First-principles data

U₄PdPt₃Au₁₆ (P4̄3m) by SevenNet-0 (machine-learned potential) (remark: doubtful: the cell and its end members may not have kept one structure) => energy of mixing from UPdAu4 and UPtAu4 in the F-43m structure -2.038 meV/atom